DFT results

Crystal; Case; Functional; Remark; Molecular ΔE_ads (negative for binding) [eV]
amorphous SiO2 with 4.1×10¹⁴ OH/cm²; "methoxo(methyl)bis(methylcyclopentadienyl)hafnium adsorbed on a full inhibitor layer of acetic acid (bound by AcOH + OH* → C2H3O2* + H2O; 3.4 per nm²), less one molecule per cell,, A = 1.45 nm² per cell"; ωB97M-V//r2SCAN+rVV10; "not checked against measurements; one patch of a glass that a learned potential made; the slab has a lower form"; -1.15
clean (0001) surface of ruthenium; "(cyclopentadienyl)tris(dimethylamido)hafnium adsorbed on a full inhibitor layer of hexanethiol (bound by HexSH → C6H13S* + ½ H2; 5.7 per nm²), less one molecule per cell,, A = 1.57 nm² per cell"; r2SCAN+rVV10; not checked against measurements; -0.72
clean (110) surface of tungsten; acetone adsorbed, A = 1.13 nm² per cell; optB88-vdW//r2SCAN+rVV10; "not checked against measurements; the adsorbed molecule has a nearly broken bond"; -1.93
amorphous Si3N4 with 4.3×10¹⁴ cm⁻² NH2 and 4.3×10¹⁴ cm⁻² NH; "bis(ethylcyclopentadienyl)ruthenium adsorbed on a full inhibitor layer of hexafluoroacetylacetone (enol) (bound by Hhfac + NH2* → C5HO2F6* + NH3; 1.7 per nm²), less one molecule per cell,, A = 1.16 nm² per cell"; HSE06-D3(BJ)//r2SCAN+rVV10; "not checked against measurements; one patch of a glass that a learned potential made; the slab has a lower form"; -1.27